First-principles data

aqueous cleavage of the Si-H bond of Si(SiH3)(PH2)(OH)-H (a cluster model of silicon with phosphorus) by HF2⁻, 3 further explicit waters, etchant at 1 mol/L, associative path | r²SCAN-D4/SMD//B3LYP-D4 (remark: this method missed its lab check; the change with temperature is unreliable) | log₁₀(k_TST/s⁻¹) per bond (80 °C, [etchant] = 1 M): 3.9
Ge-H bond oxidation by H2O2 in water (SiGe cluster model GeH(SiH3)(OH)-H), 3 further explicit waters, etchant at 1 mol/L, one-step oxidation | r²SCAN-D4/SMD//B3LYP-D4 (remark: this method missed its lab check; the change with temperature is unreliable; B3LYP-D4 and ωB97M-V disagree, so the saddle may be misplaced; ωB97M-V's barriers for Ge and SiGe are far above those from measured etch rates) | log₁₀(k_TST/s⁻¹) per bond (80 °C, [etchant] = 1 M): -0.9
Ge-Si bond-breaking step in wet etching of SiGe (modeled by the Ge(GeH3)2(OH)-SiH3 cluster) by liquid water, 3 further explicit waters, in pure water, direct path with no adduct | PBE0-D3(BJ)/SMD//B3LYP-D4 (remark: this method missed its lab check; the change with temperature is unreliable; ωB97M-V's barriers for Ge and SiGe are far above those from measured etch rates) | log₁₀(k_TST/s⁻¹) per bond (pure H₂O, 80 °C): -12.4 | log₁₀(k_TST/s⁻¹) per bond (pure H₂O, 160 °C): -9.3
phosphorus–oxygen bond rupture in a cluster model of P2O5–SiO2 glass, PO(OH)2-OPO(OH)2, on reaction with HF in aqueous media, 3 further explicit waters, etchant at 1 mol/L, associative path | ωB97M-V/C-PCM//B3LYP-D4 (remark: this method missed its lab check; the change with temperature is unreliable) | log₁₀(k_TST/s⁻¹) per bond (80 °C, [etchant] = 1 M): 0.2
cleavage of the Si–C bond in SiF3-CH(SiH3)2 (model cluster for SiC or SiCO) by aqueous HF2⁻, 3 further explicit waters, etchant at 1 mol/L, associative path | ωB97M-V/C-PCM//B3LYP-D4 (remark: this method missed its lab check; the change with temperature is unreliable) | log₁₀(k_TST/s⁻¹) per bond (80 °C, [etchant] = 1 M): -4.0
Si-N bond scission by aqueous HCl in Si(NH2)3-N(SiH3)2 (a model cluster for Si3N4), 3 further explicit waters, etchant at 1 mol/L, its parts already together, direct path with no adduct | LC-ωPBE-D3(BJ)/SMD//B3LYP-D4 (remark: this method missed its lab check; the change with temperature is unreliable; probably overstates the barrier, as another protonated group would leave first; ωB97M-V's Si-N barriers are far below those from measured etch rates) | log10 of the per-bond transition state theory rate in s⁻¹ at 80 °C with 1 M preformed etchant complex: -11.8
cleavage of the Si–Cl bond in SiH(SiH3)2–Cl (a cluster model of halogen-etched silicon) by HF in aqueous solution, 3 further explicit waters, etchant at 1 mol/L, associative path | r²SCAN-D4/SMD//B3LYP-D4 (remark: this method missed its lab check; the change with temperature is unreliable) | log₁₀(k_TST/s⁻¹) per bond (80 °C, [etchant] = 1 M): 6.7
rupture of the SiH-Si backbond by HF2⁻ in an aqueous medium at a dimer of Si(100) modeled as a Si9 cage with H termination, 3 further explicit waters, etchant at 1 mol/L, direct path with no adduct | r²SCAN-D4/SMD//B3LYP-D4 (remark: this method missed its lab check; the change with temperature is unreliable; a lower path may exist) | log₁₀(k_TST/s⁻¹) per bond (80 °C, [etchant] = 1 M): -5.1
the aqueous oxidation of the Si-H bond of Si(SiH3)3-H (a cluster model of silicon) by H2SO5, 3 further explicit waters, etchant at 1 mol/L, its parts already together, one-step oxidation | r²SCAN-D4/SMD//B3LYP-D4 (remark: this method missed its lab check; the change with temperature is unreliable; B3LYP-D4 and ωB97M-V disagree, so the saddle may be misplaced) | log10 of the per-bond transition state theory rate in s⁻¹ at 80 °C with 1 M preformed etchant complex: 0.3 | log10 of the per-bond transition state theory rate in s⁻¹ at 130 °C with 1 M preformed etchant complex: 0.8
Si-O bond breaking by F⁻(aq) in SiO2 modeled as a Si(OSiH3)2(OH)-OH cluster, 3 further explicit waters, etchant at 1 mol/L, associative path | LC-ωPBE-D3(BJ)/SMD//B3LYP-D4 (remark: this method missed its lab check; the change with temperature is unreliable) | log₁₀(k_TST/s⁻¹) per bond (80 °C, [etchant] = 1 M): -3.5
the aqueous cleavage of the Ta-O bond of TaO(OH)2-OTaO(OH)2 (a cluster model of Ta2O5) by water, 3 further explicit waters, in pure water, hydrolysis | ωB97M-V/C-PCM//B3LYP-D4 (remark: this method missed its lab check; the change with temperature is unreliable; the metal has fewer neighbors than in many solids, so may react far more easily than its film; the metal may hold too few waters; ωB97M-V's barriers on metals are below measured ones; forms with a further bridge, which can be much lower, were left out) | log₁₀(k_TST/s⁻¹) per bond (pure H₂O, 80 °C): -0.5 | log₁₀(k_TST/s⁻¹) per bond (pure H₂O, 160 °C): 2.0
aqueous cleavage of the Si-O bond of Si(OH)-O at a bridgehead of the cage Si(OSiH2O)3SiH (a cluster model of SiO2) by OH⁻, 3 further explicit waters, etchant at 1 mol/L, associative path | ωB97M-V/C-PCM//B3LYP-D4 (remark: this method missed its lab check; the change with temperature is unreliable) | log₁₀(k_TST/s⁻¹) per bond (80 °C, [etchant] = 1 M): 4.2
the aqueous cleavage of the Hf-O bond of Hf(OH)3-OHf(OH)3 (a cluster model of HfO2) by acid hydrolysis with H3O⁺, 1 further explicit water, etchant at 1 mol/L, hydrolysis | ωB97M-V/C-PCM//B3LYP-D4 (remark: this method missed its lab check; the change with temperature is unreliable; the metal has fewer neighbors than in many solids, so may react far more easily than its film; the metal may hold too few waters; with so few waters the separated reactants lie too high, so the etchant seems too reactive; ωB97M-V's barriers on metals are below measured ones; forms with a further bridge, which can be much lower, were left out) | log₁₀(k_TST/s⁻¹) per bond (80 °C, [etchant] = 1 M): 0.7 | log₁₀(k_TST/s⁻¹) per bond (160 °C, [etchant] = 1 M): 2.8
aqueous-phase hydrolysis of the Si–O linkage in Si(CH3)(OH)2-OSiH3, a cluster mimicking a low-dielectric-constant organosilicate, with the assistance of HF, 3 further explicit waters, etchant at 1 mol/L, direct path with no adduct | LC-ωPBE-D3(BJ)/SMD//B3LYP-D4 (remark: this method missed its lab check; the change with temperature is unreliable) | log₁₀(k_TST/s⁻¹) per bond (80 °C, [etchant] = 1 M): -2.9
B(OH)2–NHSiH3 + H3O⁺(aq) (B–N acid hydrolysis, SiBN cluster model), 3 further explicit waters, etchant at 1 mol/L, associative path | DLPNO-CCSD(T)/CBS//B3LYP-D4 plus ωB97M-V/SMD solvation (remark: this method missed its lab check; the change with temperature is unreliable) | log₁₀(k_TST/s⁻¹) per bond (80 °C, [etchant] = 1 M): 4.0 | log₁₀(k_TST/s⁻¹) per bond (160 °C, [etchant] = 1 M): 4.0
Si-Si bond oxidation by Br2 in water (silicon cluster model Si(SiH3)F2-SiH3), 3 further explicit waters, etchant at 1 mol/L, one-step oxidation | ωB97M-V/C-PCM//B3LYP-D4 (remark: this method missed its lab check; the change with temperature is unreliable) | log₁₀(k_TST/s⁻¹) per bond (80 °C, [etchant] = 1 M): -0.3
aqueous reaction Si(OH)3-OH + HF (Si-O bond cleavage), 1 further explicit water, etchant at 1 mol/L, associative path | LC-ωPBE-D3(BJ)/SMD//B3LYP-D4 (remark: this method missed its lab check; the change with temperature is unreliable) | log₁₀(k_TST/s⁻¹) per bond (80 °C, [etchant] = 1 M): -0.7
aqueous oxidation of the Si-Si bond of SiH2(OH)-SiH2BH3⁻ (a cluster model of boron-doped silicon) by H2O2, 3 further explicit waters, etchant at 1 mol/L, multistep oxidation | DLPNO-CCSD(T)/CBS//B3LYP-D4 plus ωB97M-V/SMD solvation (remark: this method missed its lab check; the change with temperature is unreliable) | log₁₀(k_TST/s⁻¹) per bond (80 °C, [etchant] = 1 M): -6.6
the aqueous cleavage of the Si-N bond of Si(NH2)F2-NH2 (a cluster model of silicon nitride) by OH⁻, 3 further explicit waters, etchant at 1 mol/L, associative path | PBE0-D3(BJ)/SMD//B3LYP-D4 (remark: this method missed its lab check; the change with temperature is unreliable; ωB97M-V's Si-N barriers are far below those from measured etch rates) | log₁₀(k_TST/s⁻¹) per bond (80 °C, [etchant] = 1 M): 4.9
aqueous cleavage of the Si-O bond of Si(CH3)-O at a corner of the cage Si4O6, whose other corners bear H (a cluster model of a low-k organosilicate) by acid hydrolysis with H3O⁺, 3 further explicit waters, etchant at 1 mol/L, direct path with no adduct | LC-ωPBE-D3(BJ)/SMD//B3LYP-D4 (remark: this method missed its lab check; the change with temperature is unreliable; probably too high, as the hydronium must stay beside the bond) | log₁₀(k_TST/s⁻¹) per bond (80 °C, [etchant] = 1 M): 0.1 | log₁₀(k_TST/s⁻¹) per bond (160 °C, [etchant] = 1 M): 0.8
Si-Si bond oxidation by H2O2 in water (silicon cluster model SiH2(SiH3)-SiH3), 3 further explicit waters, etchant at 1 mol/L, multistep oxidation | LC-ωPBE-D3(BJ)/SMD//B3LYP-D4 (remark: this method missed its lab check; the change with temperature is unreliable) | log₁₀(k_TST/s⁻¹) per bond (80 °C, [etchant] = 1 M): -11.5
Ge–Si bond cleavage in Ge(GeH3)2(OH)-SiH3 (a cluster model of SiGe) by HF in aqueous solution, 3 further explicit waters, etchant at 1 mol/L, direct path with no adduct | LC-ωPBE-D3(BJ)/SMD//B3LYP-D4 (remark: this method missed its lab check; the change with temperature is unreliable; ωB97M-V's barriers for Ge and SiGe are far above those from measured etch rates) | log₁₀(k_TST/s⁻¹) per bond (80 °C, [etchant] = 1 M): -12.8
aqueous cleavage of the Si-O bond of Si(OH)F2-OSiH3 (a cluster model of SiO2) by water (helped by acetic acid), 3 further explicit waters, etchant at 1 mol/L, associative path | r²SCAN-D4/SMD//B3LYP-D4 (remark: this method missed its lab check; the change with temperature is unreliable) | log₁₀(k_TST/s⁻¹) per bond (80 °C, [etchant] = 1 M): 6.2
aqueous-phase oxidation of GeH2(SiH3)-SiH3 (a cluster representing SiGe) at the Ge-Si bond by the HO2⁻ ion, 3 further explicit waters, etchant at 1 mol/L, multistep oxidation | PBE0-D3(BJ)/SMD//B3LYP-D4 (remark: this method missed its lab check; the change with temperature is unreliable; ωB97M-V's barriers for Ge and SiGe are far above those from measured etch rates) | log₁₀(k_TST/s⁻¹) per bond (80 °C, [etchant] = 1 M): 6.0